Calculated properties

cubic Y2O3 (Ia-3), Ca on Y's site next to Ca on Y's site, charge -1, spin 1/2, on the Y site with 6 O at a mean 2.28 Å and the Y site with 6 O at a mean 2.28 Å, about C1 symmetry, nucleus: Y with 6 O at 2.25 to 2.29 Å, 2.29 Å from the atom with the most spin / DD-PBE0 on HSE06 geometries (remark: this charge is never the stable one; the isotropic part lacks core polarization) / A_iso(⁸⁹Y): 7.67 MHz / ⁸⁹Y dipolar hyperfine coupling constant T (A∥ = A_iso + 2T): -0.17 MHz